{"compound": "amorphous Al2O3 surface with an OH density of 7.2 nm⁻²", "system": "reaction O-H* + MoCl5 → O-MoCl4* + HCl at a full inhibitor layer of CF3C2H4SH (bound by CF3C2H4SH + OH* → C3H4SF3* + H2O; 2.7 per nm²), 1.11 nm² supercell, gas pressure 10 Pa", "method": "transition-state theory on r²SCAN+rVV10", "remark": "not checked against measurements; an unconfirmed saddle; one patch of a glass that a learned potential made; other bonds change too; the slab has a lower form; with estimated vibrations", "log10 of the net turnover frequency in s⁻¹ at 250 °C, neglecting competing reactions": -6.6, "log10 of the net turnover frequency in s⁻¹ at 400 °C, neglecting competing reactions": -4.4, "log10 of the net turnover frequency in s⁻¹ at 550 °C, neglecting competing reactions": -4.0}
{"compound": "amorphous Si3N4 with surface densities of 4.3 NH2 and 4.3 NH per nm²", "system": "reaction N-H* + Ru(tmm)(CO)3 → N-Ru(CO)3(tmm·H)* (Ru(tmm)(CO)3 = tricarbonyl(trimethylenemethane)ruthenium) at a full inhibitor layer of methanesulfonic acid (bound by MeSO3H + NH2* → CH3SO3* + NH3; 3.4 per nm²), less one molecule per cell,, 1.16 nm² supercell, gas pressure 10 Pa", "method": "transition-state theory on rev-vdW-DF2//r²SCAN+rVV10", "remark": "not checked against measurements; its edge-sharing tetrahedra may be unusually reactive; one patch of a glass that a learned potential made; the product can fall back, so it assumes a further step that takes 1 s; the slab has a lower form; with estimated vibrations", "log10 of the net turnover frequency in s⁻¹ at 150 °C, neglecting competing reactions": -24.7, "log10 of the net turnover frequency in s⁻¹ at 250 °C, neglecting competing reactions": -22.6, "log10 of the net turnover frequency in s⁻¹ at 350 °C, neglecting competing reactions": -21.1}
{"compound": "OH- and H-passivated Si(100)-(2×1) with one of each on every dimer and the OH groups lined up on a single side of the row", "system": "reaction Si-H* + SiMe3(NMe2) → Si-SiMe3* + HNMe2 (SiMe3(NMe2) = (dimethylamino)trimethylsilane), 1.18 nm² supercell, gas pressure 10 Pa", "method": "transition-state theory on optB88-vdW//r²SCAN+rVV10", "remark": "r2SCAN+rVV10 missed its lab check on sticking probabilities; with estimated vibrations", "log10 of the net turnover frequency in s⁻¹ at 150 °C, neglecting competing reactions": -10.9, "log10 of the net turnover frequency in s⁻¹ at 250 °C, neglecting competing reactions": -9.3, "log10 of the net turnover frequency in s⁻¹ at 350 °C, neglecting competing reactions": -8.2, "log10 of the net turnover frequency in s⁻¹ at 450 °C, neglecting competing reactions": -7.4}
{"compound": "bare Ru(0001)", "system": "reaction Hf(NMe2)4 → C8H23HfN4* + H* (by C-H scission; Hf(NMe2)4 = tetrakis(dimethylamido)hafnium) at a full inhibitor layer of butylamine (bound by BuNH2 → C4H10N* + ½ H2; 2.5 per nm²), 1.57 nm² cell, gas at 10 Pa", "method": "transition-state theory on rev-vdW-DF2//r²SCAN+rVV10", "remark": "not checked against measurements; assumes that the H is carried off; with estimated vibrations", "log10 of the net turnover frequency in s⁻¹ at 150 °C, neglecting competing reactions": -9.8, "log10 of the net turnover frequency in s⁻¹ at 250 °C, neglecting competing reactions": -9.2, "log10 of the net turnover frequency in s⁻¹ at 350 °C, neglecting competing reactions": -8.7}
{"compound": "SiOCH model surface of methylated a-SiO2 (2.8 Si-CH3/nm², 1.4 OH/nm²)", "system": "reaction O-H* + Ru(tmm)(CO)3 → O-Ru(CO)3(tmm·H)* (Ru(tmm)(CO)3 = tricarbonyl(trimethylenemethane)ruthenium) at a full inhibitor layer of tris(dimethylamino)(methyl)silane (bound by SiMe(NMe2)3 + H* → SiC5H15N2* + C2H7N; 0.7 per nm²), 1.45 nm² supercell, gas pressure 10 Pa", "method": "transition-state theory on optB88-vdW//r²SCAN+rVV10", "remark": "not checked against measurements; one patch of a glass that a learned potential made; the product can fall back, so it assumes a further step that takes 1 s; the slab may have a lower form; with estimated vibrations", "log10 of the net turnover frequency in s⁻¹ at 150 °C, neglecting competing reactions": -16.2, "log10 of the net turnover frequency in s⁻¹ at 250 °C, neglecting competing reactions": -15.7, "log10 of the net turnover frequency in s⁻¹ at 350 °C, neglecting competing reactions": -15.4}
{"compound": "clean tungsten (110) surface", "system": "reaction [C2H6N]* + Hf(OtBu)4 → OtBu* + [C2H6N]Hf(OtBu)3 (Hf(OtBu)4 = tetrakis(tert-butoxo)hafnium) at a full inhibitor layer of bis(dimethylamino)dimethylsilane (bound by SiMe2(NMe2)2 → SiC4H12N* + C2H6N*; 1.3 per nm²), 1.48 nm² supercell, gas pressure 10 Pa", "method": "transition-state theory on optB88-vdW//r²SCAN+rVV10", "remark": "not checked against measurements; from a constrained structure, not a true saddle; the final products' energy is unknown; with estimated vibrations", "log10 of the net turnover frequency in s⁻¹ at 150 °C, neglecting competing reactions": -43.4, "log10 of the net turnover frequency in s⁻¹ at 250 °C, neglecting competing reactions": -36.6, "log10 of the net turnover frequency in s⁻¹ at 350 °C, neglecting competing reactions": -31.8}
{"compound": "amorphous HfO2 with 6.7 OH per nm²", "system": "reaction HfI4 → HfI3* + I*, 1.19 nm² cell, gas at 10 Pa", "method": "transition-state theory on r²SCAN+rVV10", "remark": "this method missed its lab check on sticking probabilities; one patch of a glass that a learned potential made; the product can fall back, so it assumes a further step that takes 1 s", "log10 of the net turnover frequency in s⁻¹ at 150 °C, neglecting competing reactions": -5.0, "log10 of the net turnover frequency in s⁻¹ at 250 °C, neglecting competing reactions": -4.1, "log10 of the net turnover frequency in s⁻¹ at 350 °C, neglecting competing reactions": -3.5, "log10 of the net turnover frequency in s⁻¹ at 450 °C, neglecting competing reactions": -3.1}
{"compound": "clean molybdenum (110) surface", "system": "reaction HfCp(NMe2)3 → C11H22HfN3* + H* (by C-H scission; HfCp(NMe2)3 = (cyclopentadienyl)tris(dimethylamido)hafnium), 1.12 nm² supercell, gas pressure 10 Pa", "method": "transition-state theory on rev-vdW-DF2//r²SCAN+rVV10", "remark": "this method missed its lab check on sticking probabilities; crowded by its periodic images", "log10 of the net turnover frequency in s⁻¹ at 150 °C, neglecting competing reactions": 4.1, "log10 of the net turnover frequency in s⁻¹ at 250 °C, neglecting competing reactions": 4.1, "log10 of the net turnover frequency in s⁻¹ at 350 °C, neglecting competing reactions": 4.0, "log10 of the net turnover frequency in s⁻¹ at 450 °C, neglecting competing reactions": 4.0}